Computed values

CoSi$_{2}$ (Fm-3m, #225), random distribution of Pd on the Co sublattice, 12.1 per 100 lattice sites, or 36% of the Co sites
functional: PBEsol
shortest Pd–Pd distance: 3.76 angstrom
minimum interatomic distance r$_{min}$ for Pd-Co pairs: 3.76 angstrom
minimum interatomic distance r$_{min}$ for Pd-Si pairs: 2.40 angstrom
shortest Co–Co distance: 3.73 angstrom
minimum interatomic distance r$_{min}$ for Co-Si pairs: 2.25 angstrom
shortest Si–Si distance: 2.47 angstrom